{"formula": "TiNb3C2As2", "sg": "P3m1", "xc": "PBEsol", "bulk elastic modulus [GPa]": 214}